Calculated properties

Ge dangling bond back-bonded to three Ge atoms near the GeO2/Ge(001) interface, 1.4 Å into the Ge from interface 2 by DFT-HSE06 (remark: one site in one model; this method failed its lab check on Si and SiC) => (0/-1) charge transition level above the Ge VBM 0.12 eV, EC − Et (0/-1, Ge) 0.54 eV, (0/-1) charge transition level above the a-GeO2 VBM 3.29 eV, (0/-1) charge transition level below the CBM of amorphous GeO2 1.89 eV